Calculated properties

r²SCAN predicts that the V_{Hf}–Hᵢ center in ferroelectric orthorhombic hafnium dioxide (charge -3, C1 symmetry, local vibrational mode: the highest of 2, mainly a stretch of O-H) has a v = 0 → 1 transition wavenumber in this mode's one-dimensional anharmonic potential of 3543 1/cm, an anharmonic wavenumber of the first overtone of 6920 1/cm, an anharmonic v = 0 → 1 transition wavenumber on deuteration (H → D) of 2612 1/cm, an anharmonic H/D frequency ratio of 1.357 and an anharmonic frequency shift relative to the harmonic value of -4.4 %.
transition-state theory on r2SCAN+rVV10 gives the reaction SiH3CH3(g) → SiH2CH3* + H* (dissociative adsorption; SiH2CH3 goes to the Ge atom and H to the B atom) at the two atoms of one dimer (bare Ge and bare B) on clean Ge(001)-(2×1) (A = 2.56 nm² per surface cell) (remark: this method missed its lab check on barriers; a barrierless path may exist; a higher saddle may lie on the way; a lower path may exist; the saddle covers only a later part of the step; the saddle may be that of another motion) a log10 of the gas-surface reaction rate in s⁻¹ per free site at a reactant gas pressure of 1 Torr and 500 °C of 4.7, a log10 of the rate coefficient in s⁻¹ for crossing the barrier from the path's starting point at 300 °C of 11.9, a log10 of the rate coefficient in s⁻¹ for crossing the barrier from the path's starting point at 400 °C of 12.0 and a log10 of the rate coefficient in s⁻¹ for crossing the barrier from the path's starting point at 500 °C of 12.1.
ωB97M-V//ωB97X-D3(BJ) gives gaseous OsOF4⁻ (doublet, anion of: tetrafluorooxoosmium) an electronic energy of the S = 3/2 state relative to the S = 1/2 state of 0.23 eV.
LAK on r2SCAN geometries predicts that a Ga atom (bonded to 4 O; 2.99 Å from the defect) at interstitial H (charge -1; as a hydroxyl; nearest metals Zn at 2.5 Å, In at 2.7 Å, Zn at 2.7 Å, Ga at 3.0 Å and Zn at 3.2 Å) in amorphous InGaZnO₄ with a low mass density of 5.24 g cm⁻³ (remark: such values missed their lab check; a learned potential made the glass; metals trap two of the electrons, and in HSE06 such forms are almost never as stable as charge +1; includes a lasting rearrangement of the glass) has a ⁷¹Ga quadrupole coupling constant (C_Q) of 25.6 MHz.
ωB97M-V//ωB97X-D3(BJ) predicts that the gas-phase reaction Al(CH3)3 + Si(NH2)(OSiH3)3 → Al(CH3)2(NH2) + Si(CH3)(OSiH3)3 (second reactant: a molecular model of an amino group on oxide; surface modeled: silicon oxynitride) has a quantum tunnelling correction factor at 100 °C from the Eckart model for the highest transition state of 1, a quantum tunnelling correction factor at 200 °C from the Eckart model for the highest transition state of 1, a quantum tunnelling correction factor at 300 °C from the Eckart model for the highest transition state of 1 and a quantum tunnelling correction factor at 400 °C from the Eckart model for the highest transition state of 1.
RPBE predicts that Cu self-diffusion along the coincidence interface of Cu(111) with N-terminated wurtzite AlN(000-1) (coincidence-site match of 13:9 surface cells, θ = 13.9°, AlN strain -2.2%, -2.2%) (remark: the same calculation in r2SCAN missed its lab check; an idealized interface) has a vacancy formation energy of Cu of 0.12 eV and an E_f(Cu_i) of 0.17 eV.
r²SCAN gives an Tl atom dissolved interstitially in amorphous Si₃N₄ (q = +1, mean over supercells) (remark: a learned potential made the glass) a QTAIM charge of Tl at the transition state of migration of 0.70 e, a M_tot at the migration TS of 0 Bohr magnetons, a Tl nearest-neighbor distance at the top of the migration barrier of 2.24 Å and an elastic strain energy of the glass network at the migration transition state of 5.51 eV.
ωB97X-D3(BJ) gives the reactant complex of the gas-phase oxidative addition RhCp(CO) + CH3CH2I → Rh(C2H5)CpI(CO) (calculated as a singlet) a C–I distance (bond broken in the reaction) of 2.14 Å, a C–I Mayer BO (bond cleaved in the reaction) of 0.98, a Rh–C distance (bond formed in the reaction) of 3.68 Å, a Mayer bond order (MBO) of the Rh–C bond created during the reaction of 0.02, a Rh–I distance (bond formed in the reaction) of 2.57 Å and a Mayer bond order (MBO) of the Rh–I bond created during the reaction of 0.65.